Simulation summary

Formula	Symmetry	Theory	E_f [eV/atom]
BaPdCuAl	R3m	rMS-RPBEl	-0.4